First-principles data

compound & theory & remark & result \\
\hline
interface of Al0.625Ga0.375As0.8125Sb0.1875 with In0.0625Al0.9375As0.9375Sb0.0625 grown on In0.5625Al0.4375P(001) & HSE06+SOC & - & conduction-band edge of In0.0625Al0.9375As0.9375Sb0.0625 above that of Al0.625Ga0.375As0.8125Sb0.1875 -0.142 eV; valence-band edge of Al0.625Ga0.375As0.8125Sb0.1875 above that of In0.0625Al0.9375As0.9375Sb0.0625 0.356 eV; theoretical bandgap of Al0.625Ga0.375As0.8125Sb0.1875 1.64 eV; theoretical bandgap of In0.0625Al0.9375As0.9375Sb0.0625 1.85 eV \\
interface of Si0.625Ge0.375 with Si grown on Si0.625Ge0.375(001) & HSE06+SOC & - & conduction-band edge of Si above that of Si0.625Ge0.375 -0.317 eV; valence-band edge of Si0.625Ge0.375 above that of Si 0.201 eV; theoretical bandgap of Si0.625Ge0.375 0.990 eV; theoretical bandgap of Si 0.875 eV \\
interface of PbZrO3 with LaInO3 grown on LaInO3(001) & a dielectric-dependent hybrid+SOC & this method failed a lab check: barrier for electrons & conduction-band edge of LaInO3 above that of PbZrO3 0.580 eV \\
In0.5625Ga0.4375As/In0.5625Al0.4375As0.4375P0.5625 on InP(001) & HSE06+SOC & - & conduction-band edge of In0.5625Al0.4375As0.4375P0.5625 above that of In0.5625Ga0.4375As 0.684 eV; valence-band edge of In0.5625Ga0.4375As above that of In0.5625Al0.4375As0.4375P0.5625 0.397 eV; theoretical bandgap of In0.5625Ga0.4375As 0.601 eV; theoretical bandgap of In0.5625Al0.4375As0.4375P0.5625 1.68 eV \\
interface of Zn0.375Cd0.625Se with Hg0.5625Zn0.125Cd0.1875Mg0.125Se grown on InP(001) & HSE06+SOC & - & conduction-band edge of Hg0.5625Zn0.125Cd0.1875Mg0.125Se above that of Zn0.375Cd0.625Se -0.718 eV; valence-band edge of Zn0.375Cd0.625Se above that of Hg0.5625Zn0.125Cd0.1875Mg0.125Se -0.257 eV; theoretical bandgap of Zn0.375Cd0.625Se 1.62 eV; theoretical bandgap of Hg0.5625Zn0.125Cd0.1875Mg0.125Se 0.643 eV \\
AlSb/InAs0.875Sb0.125 on Al0.625Ga0.375Sb(001) & HSE06+SOC & - & conduction-band edge of InAs0.875Sb0.125 above that of AlSb -1.43 eV; valence-band edge of AlSb above that of InAs0.875Sb0.125 0.0443 eV; theoretical bandgap of AlSb 1.51 eV; theoretical bandgap of InAs0.875Sb0.125 0.128 eV \\
interface of GaAs with In0.5625Al0.4375P grown on GaAs(001) & HSE06+SOC & - & conduction-band edge of In0.5625Al0.4375P above that of GaAs 0.217 eV; valence-band edge of GaAs above that of In0.5625Al0.4375P 0.682 eV; theoretical bandgap of GaAs 1.30 eV; theoretical bandgap of In0.5625Al0.4375P 2.20 eV \\
interface of Zn0.125Cd0.875Te with Hg0.3125Zn0.125Mg0.5625Te grown on Zn0.25Cd0.75Te(001) & HSE06+SOC & - & conduction-band edge of Hg0.3125Zn0.125Mg0.5625Te above that of Zn0.125Cd0.875Te 0.114 eV; valence-band edge of Zn0.125Cd0.875Te above that of Hg0.3125Zn0.125Mg0.5625Te 0.189 eV; theoretical bandgap of Zn0.125Cd0.875Te 1.30 eV; theoretical bandgap of Hg0.3125Zn0.125Mg0.5625Te 1.61 eV \\
interface of Zn0.1875Cd0.8125Se with Cd0.5Mg0.5S0.3125Se0.3125Te0.375 grown on InP(001) & HSE06+SOC & - & conduction-band edge of Cd0.5Mg0.5S0.3125Se0.3125Te0.375 above that of Zn0.1875Cd0.8125Se 0.532 eV; valence-band edge of Zn0.1875Cd0.8125Se above that of Cd0.5Mg0.5S0.3125Se0.3125Te0.375 -0.257 eV; theoretical bandgap of Zn0.1875Cd0.8125Se 1.46 eV; theoretical bandgap of Cd0.5Mg0.5S0.3125Se0.3125Te0.375 1.73 eV \\
interface of GaAs0.25P0.75 with Al0.375Ga0.625As grown on GaAs(001) & HSE06+SOC & - & conduction-band edge of Al0.375Ga0.625As above that of GaAs0.25P0.75 0.144 eV; valence-band edge of GaAs0.25P0.75 above that of Al0.375Ga0.625As 0.0184 eV; theoretical bandgap of GaAs0.25P0.75 1.65 eV; theoretical bandgap of Al0.375Ga0.625As 1.81 eV \\
interface of AlAs0.375P0.375Sb0.25 with GaP0.25Sb0.75 grown on InP(001) & HSE06+SOC & - & conduction-band edge of GaP0.25Sb0.75 above that of AlAs0.375P0.375Sb0.25 0.277 eV; valence-band edge of AlAs0.375P0.375Sb0.25 above that of GaP0.25Sb0.75 -0.751 eV; theoretical bandgap of AlAs0.375P0.375Sb0.25 1.33 eV; theoretical bandgap of GaP0.25Sb0.75 0.858 eV \\
interface of Zn0.1875Mg0.8125S0.5625Se0.4375 with Cd0.75Mg0.25Se grown on InP(001) & HSE06+SOC & - & conduction-band edge of Cd0.75Mg0.25Se above that of Zn0.1875Mg0.8125S0.5625Se0.4375 -0.963 eV; valence-band edge of Zn0.1875Mg0.8125S0.5625Se0.4375 above that of Cd0.75Mg0.25Se -0.706 eV; theoretical bandgap of Zn0.1875Mg0.8125S0.5625Se0.4375 3.48 eV; theoretical bandgap of Cd0.75Mg0.25Se 1.81 eV \\
CdSe/CdSe0.875Te0.125 on CdSe(001) & HSE06+SOC & - & conduction-band edge of CdSe0.875Te0.125 above that of CdSe 0.0402 eV; valence-band edge of CdSe above that of CdSe0.875Te0.125 -0.196 eV; theoretical bandgap of CdSe 1.39 eV; theoretical bandgap of CdSe0.875Te0.125 1.23 eV \\
interface of AlAs0.25P0.75 with AlAs grown on GaAs(001) & HSE06+SOC & - & conduction-band edge of AlAs above that of AlAs0.25P0.75 0.348 eV; valence-band edge of AlAs0.25P0.75 above that of AlAs -0.247 eV; theoretical bandgap of AlAs0.25P0.75 1.87 eV; theoretical bandgap of AlAs 1.97 eV \\
interface of In0.5Ga0.5P with In0.1875Al0.25Ga0.5625As0.125P0.875 grown on GaAs(001) & HSE06+SOC & - & conduction-band edge of In0.1875Al0.25Ga0.5625As0.125P0.875 above that of In0.5Ga0.5P 0.00582 eV; valence-band edge of In0.5Ga0.5P above that of In0.1875Al0.25Ga0.5625As0.125P0.875 -0.0177 eV; theoretical bandgap of In0.5Ga0.5P 1.94 eV; theoretical bandgap of In0.1875Al0.25Ga0.5625As0.125P0.875 1.93 eV \\
KTa0.5Sb0.5O3/Sr0.5Pb0.5TiO3 on KTa0.5Sb0.5O3(001) & a dielectric-dependent hybrid+SOC & this method failed a lab check: barrier for electrons & conduction-band edge of Sr0.5Pb0.5TiO3 above that of KTa0.5Sb0.5O3 -0.940 eV \\
interface of Si0.5625Ge0.4375 with Si0.53125Ge0.46875 grown on Si0.25Ge0.75(001) & HSE06+SOC & - & conduction-band edge of Si0.53125Ge0.46875 above that of Si0.5625Ge0.4375 0.0261 eV; valence-band edge of Si0.5625Ge0.4375 above that of Si0.53125Ge0.46875 -0.0173 eV; theoretical bandgap of Si0.5625Ge0.4375 0.798 eV; theoretical bandgap of Si0.53125Ge0.46875 0.807 eV \\
In0.25Ga0.75As/In0.625Al0.3125Ga0.0625As on In0.25Al0.75As(110) & HSE06+SOC & - & conduction-band edge of In0.625Al0.3125Ga0.0625As above that of In0.25Ga0.75As 0.213 eV; valence-band edge of In0.25Ga0.75As above that of In0.625Al0.3125Ga0.0625As 0.0124 eV; theoretical bandgap of In0.25Ga0.75As 0.853 eV; theoretical bandgap of In0.625Al0.3125Ga0.0625As 1.08 eV \\
interface of GaAs with In0.625Ga0.375As0.125P0.875 grown on GaAs(001) & HSE06+SOC & - & conduction-band edge of In0.625Ga0.375As0.125P0.875 above that of GaAs -0.0309 eV; valence-band edge of GaAs above that of In0.625Ga0.375As0.125P0.875 0.305 eV; theoretical bandgap of GaAs 1.30 eV; theoretical bandgap of In0.625Ga0.375As0.125P0.875 1.58 eV \\
interface of ZnSe with Hg0.125Zn0.25Mg0.625S grown on GaAs(001) & HSE06+SOC & - & conduction-band edge of Hg0.125Zn0.25Mg0.625S above that of ZnSe -0.0868 eV; valence-band edge of ZnSe above that of Hg0.125Zn0.25Mg0.625S 0.972 eV; theoretical bandgap of ZnSe 2.32 eV; theoretical bandgap of Hg0.125Zn0.25Mg0.625S 3.20 eV \\
interface of GaSb with GaAs0.875Sb0.125 grown on GaAs0.4375Sb0.5625(110) & HSE06+SOC & - & conduction-band edge of GaAs0.875Sb0.125 above that of GaSb -0.711 eV; valence-band edge of GaSb above that of GaAs0.875Sb0.125 0.596 eV; theoretical bandgap of GaSb 0.443 eV; theoretical bandgap of GaAs0.875Sb0.125 0.327 eV \\
interface of β-Al0.75Ga1.25O3 with β-AlIn0.5Ga0.5O3 grown on β-Ga2O3(−201) & a dielectric-dependent hybrid+SOC & - & conduction-band edge of β-AlIn0.5Ga0.5O3 above that of β-Al0.75Ga1.25O3 -0.271 eV; theoretical bandgap of β-Al0.75Ga1.25O3 5.73 eV; theoretical bandgap of β-AlIn0.5Ga0.5O3 5.13 eV \\
Hg0.1875Cd0.8125S/Cd0.875Mg0.125S on InP(001) & HSE06+SOC & - & conduction-band edge of Cd0.875Mg0.125S above that of Hg0.1875Cd0.8125S 0.391 eV; valence-band edge of Hg0.1875Cd0.8125S above that of Cd0.875Mg0.125S 0.191 eV; theoretical bandgap of Hg0.1875Cd0.8125S 1.73 eV; theoretical bandgap of Cd0.875Mg0.125S 2.31 eV \\
interface of In0.3125Al0.25Ga0.4375As with Si0.03125Ge0.96875 grown on GaAs(110) & HSE06+SOC & this method failed a lab check: barrier for electrons & conduction-band edge of Si0.03125Ge0.96875 above that of In0.3125Al0.25Ga0.4375As -0.0269 eV \\
interface of In0.1875Al0.25Ga0.5625As with GaAs grown on GaAs(001) & HSE06+SOC & - & conduction-band edge of GaAs above that of In0.1875Al0.25Ga0.5625As -0.0614 eV; valence-band edge of In0.1875Al0.25Ga0.5625As above that of GaAs -0.0635 eV; theoretical bandgap of In0.1875Al0.25Ga0.5625As 1.43 eV; theoretical bandgap of GaAs 1.30 eV \\
interface of In0.25Al0.75As with In0.125Al0.875As grown on InP(001) & HSE06+SOC & - & conduction-band edge of In0.125Al0.875As above that of In0.25Al0.75As -0.0921 eV; valence-band edge of In0.25Al0.75As above that of In0.125Al0.875As 0.0179 eV; theoretical bandgap of In0.25Al0.75As 1.75 eV; theoretical bandgap of In0.125Al0.875As 1.68 eV \\
interface of GaAs0.6875P0.3125 with Al0.3125Ga0.6875As0.6875P0.3125 grown on GaAs(110) & HSE06+SOC & - & conduction-band edge of Al0.3125Ga0.6875As0.6875P0.3125 above that of GaAs0.6875P0.3125 0.236 eV; valence-band edge of GaAs0.6875P0.3125 above that of Al0.3125Ga0.6875As0.6875P0.3125 0.179 eV; theoretical bandgap of GaAs0.6875P0.3125 1.50 eV; theoretical bandgap of Al0.3125Ga0.6875As0.6875P0.3125 1.92 eV \\
interface of Al0.5Ga0.5Sb with In0.3125Al0.6875As0.5Sb0.5 grown on InAs(001) & HSE06+SOC & - & conduction-band edge of In0.3125Al0.6875As0.5Sb0.5 above that of Al0.5Ga0.5Sb -0.196 eV; valence-band edge of Al0.5Ga0.5Sb above that of In0.3125Al0.6875As0.5Sb0.5 0.335 eV; theoretical bandgap of Al0.5Ga0.5Sb 1.18 eV; theoretical bandgap of In0.3125Al0.6875As0.5Sb0.5 1.32 eV \\
interface of GaAs0.375P0.625 with GaP0.8125Sb0.1875 grown on AlAs0.25P0.75(001) & HSE06+SOC & - & conduction-band edge of GaP0.8125Sb0.1875 above that of GaAs0.375P0.625 -0.116 eV; valence-band edge of GaAs0.375P0.625 above that of GaP0.8125Sb0.1875 -0.301 eV; theoretical bandgap of GaAs0.375P0.625 2.04 eV; theoretical bandgap of GaP0.8125Sb0.1875 1.62 eV \\
interface of ZnSe0.3125Te0.6875 with Zn0.5Cd0.5Se grown on InP(001) & HSE06+SOC & - & conduction-band edge of Zn0.5Cd0.5Se above that of ZnSe0.3125Te0.6875 -0.852 eV; valence-band edge of ZnSe0.3125Te0.6875 above that of Zn0.5Cd0.5Se 0.748 eV; theoretical bandgap of ZnSe0.3125Te0.6875 1.85 eV; theoretical bandgap of Zn0.5Cd0.5Se 1.75 eV \\
interface of ZnS0.625Te0.375 with In0.375Ga0.625As0.25P0.75 grown on Ge(110) & HSE06+SOC & this method failed a lab check: barrier for electrons & conduction-band edge of In0.375Ga0.625As0.25P0.75 above that of ZnS0.625Te0.375 -0.0925 eV \\
In0.1875Ga0.8125P/In0.375Ga0.625As0.5625P0.4375 on GaAs(110) & HSE06+SOC & - & conduction-band edge of In0.375Ga0.625As0.5625P0.4375 above that of In0.1875Ga0.8125P -0.281 eV; valence-band edge of In0.1875Ga0.8125P above that of In0.375Ga0.625As0.5625P0.4375 -0.302 eV; theoretical bandgap of In0.1875Ga0.8125P 1.91 eV; theoretical bandgap of In0.375Ga0.625As0.5625P0.4375 1.33 eV \\